compound, system, functional, remark, longitudinal acoustic velocity along c (open circuit) [km/s]
Mg-Ta co-doped wurtzite AlN with 16.7% Mg and 8.33% Ta on the cation sites, "(0001)-oriented film at -3% biaxial strain, single Al36Mg8Ta4N48 special quasirandom structure", r2SCAN+rVV10, not checked against measurements, 9.58